Hf$_{4}$N$_{5}$(101) surface (C2/m)
functional: DFT (r2SCAN)
E$_{surf}$: 1.6 J/m^2

Sc4Te5 (C2/m), (201) surface
functional: DFT (r2SCAN)
E$_{surf}$: 0.4 J/m^2

ζ-MnZn$_{13}$(010) surface
functional: DFT (r2SCAN)
remark: perhaps lowered by a distortion
E$_{surf}$: 1.0 J/m^2

Zr$_{3}$Ge$_{2}$(310) surface (P4/mbm)
functional: r2SCAN+rVV10
E$_{surf}$: 2.2 J/m^2

Cu$_{2}$GaTe$_{3}$(101) surface (Cc)
functional: r2SCAN+rVV10
E$_{surf}$: 0.6 J/m^2

Ga15AlN16 (Im-3m), (310) surface
functional: DFT (r2SCAN)
E$_{surf}$: 1.3 J/m^2

Hg12Cd11BeO24 (C2/m), (010) surface
functional: DFT (r2SCAN)
remark: perhaps lowered by a distortion
E$_{surf}$: 0.6 J/m^2

LiMgPdSn (F-43m), (111) surface
functional: DFT (r2SCAN)
E$_{surf}$: 0.8 J/m^2

MgCu2-type SrPt$_{2}$(111) surface
functional: DFT (r2SCAN)
E$_{surf}$: 1.2 J/m^2

GdCuSb2 (P4/nmm), (103) surface
functional: DFT (r2SCAN)
E$_{surf}$: 0.8 J/m^2

U$_{2}$ScNi$_{9}$(0001) surface (R3m)
functional: DFT (r2SCAN)
E$_{surf}$: 2.0 J/m^2

CsLaCdS$_{3}$(011) surface (Cmcm)
functional: DFT (r2SCAN)
E$_{surf}$: 0.4 J/m^2

Ga$_{4}$SiC$_{4}$(10$\bar{1}$0) surface (P6$_{3}$mc)
functional: DFT (r2SCAN)
E$_{surf}$: 1.6 J/m^2

Mg$_{16}$Ti$_{7}$GeO$_{32}$(110) surface (C2)
functional: DFT (r2SCAN)
remark: may be polar
E$_{surf}$: 1.8 J/m^2

GdPt$_{2}$Zn$_{3}$(20$\bar{2}$1) surface (P6/mmm)
functional: DFT (r2SCAN)
E$_{surf}$: 1.4 J/m^2

Tl$_{9}$HoTe$_{6}$(001) surface (I4/m)
functional: r2SCAN+rVV10
E$_{surf}$: 0.3 J/m^2